- ZrYGe (P4/nmm): r2SCAN meta-GGA density 6.024 g/cm³, mean distance to the nearest neighbour 2.984 Å, lattice constant a 4.195 Å, lattice constant c 7.921 Å, mean distance from the Zr site to its 8 nearest neighbours 2.961 Å
- PdNiCa2O6 (R3): HSE06 hybrid DFT density 4.801 g/cm³, mean distance to the nearest neighbour 1.960 Å, lattice constant a 5.225 Å, lattice constant c 14.98 Å, mean distance from the Ca site to its 6 nearest neighbours 2.346 Å
- HfO3 (R-3m): r2SCAN meta-GGA density 5.576 g/cm³, mean distance to the nearest neighbour 2.044 Å, lattice constant a 5.499 Å, lattice constant c 7.727 Å, mean distance from the Hf site to its 6 nearest neighbours 2.044 Å
- Hf3N4 (Pnma): GGA-PBEsol density 11.80 g/cm³, mean distance to the nearest neighbour 2.105 Å, lattice constant b 3.223 Å, lattice constant c 10.65 Å, mean distance from the Hf site to its first shell of neighbours 2.238 Å; vs measured: Hf3N4 (cubic (c-Hf3N4), I-43d): density = 13.06 g/cm³
- Ir6Ge2Si (P-62m): GGA-PBEsol density 17.69 g/cm³, mean distance to the nearest neighbour 2.568 Å, lattice constant a 7.221 Å, lattice constant c 2.758 Å, mean distance from the Ir site to its first shell of neighbours 2.730 Å
- AlRu5Mo4 (P4/mmm): r2SCAN meta-GGA density 10.59 g/cm³, mean distance to the nearest neighbour 2.668 Å, lattice constant a 2.831 Å, lattice constant c 17.92 Å, mean distance from the Mo site to its first shell of neighbours 2.830 Å
- Al2CuInO5 (P3m1): r²SCAN+rVV10 density 5.514 g/cm³, mean distance to the nearest neighbour 2.004 Å, lattice constant a 2.989 Å, lattice constant c 12.16 Å, mean distance from the Al site to its 3 nearest neighbours 1.834 Å
- Co2OS (I-42d): r2SCAN meta-GGA (remark: not the ground state; doubtful) density 5.673 g/cm³, mean distance to the nearest neighbour 1.932 Å, lattice constant a 4.425 Å, lattice constant c 9.924 Å, mean distance from the Co site to its 2 nearest neighbours 1.854 Å
- Al3Cu2Pt (P-3m1): r2SCAN meta-GGA density 8.318 g/cm³, mean distance to the nearest neighbour 2.544 Å, lattice constant a 4.237 Å, lattice constant c 5.177 Å, mean distance from the Pt site to its 8 nearest neighbours 2.596 Å
- Zr5O8 (R-3m): r2SCAN meta-GGA density 5.588 g/cm³, mean distance to the nearest neighbour 2.152 Å, lattice constant a 6.516 Å, lattice constant c 14.16 Å, mean distance from the O site to its first shell of neighbours 2.189 Å
- Cd5BeS2Te4 (P3m1): GGA-PBEsol density 5.481 g/cm³, mean distance to the nearest neighbour 2.562 Å, lattice constant a 4.323 Å, lattice constant c 21.44 Å, mean distance from the Be site to its first shell of neighbours 2.076 Å
- Pt7Ni (I4/mmm): GGA-PBEsol (remark: not the ground state) density 20.33 g/cm³, mean distance to the nearest neighbour 2.736 Å, lattice constant a 5.472 Å, lattice constant c 7.768 Å, mean distance from the Ni site to its 12 nearest neighbours 2.740 Å
- Mo3WSe8 (P-6m2): r²SCAN+D3(BJ) density 7.395 g/cm³, mean distance to the nearest neighbour 2.528 Å, lattice constant a 3.306 Å, lattice constant c 26.18 Å, mean distance from the W site to its 6 nearest neighbours 2.531 Å
- In2Ru (P4/mmm): r2SCAN meta-GGA density 8.694 g/cm³, mean distance to the nearest neighbour 2.739 Å, lattice constant a 4.554 Å, lattice constant c 3.045 Å, mean distance from the In site to its 15 nearest neighbours 3.473 Å
- ordered AuAlS1.5Te0.5 (C2): HSE06 hybrid DFT density 5.938 g/cm³, mean distance to the nearest neighbour 2.346 Å, lattice constant b 5.748 Å, lattice constant c 6.036 Å, β of the conventional cell 116.8 °
- Al4NSb3 (Cm): r2SCAN meta-GGA density 4.026 g/cm³, mean distance to the nearest neighbour 2.343 Å, lattice constant a 7.738 Å, lattice constant b 3.885 Å, lattice constant c 13.91 Å, β of the conventional cell 106.1 °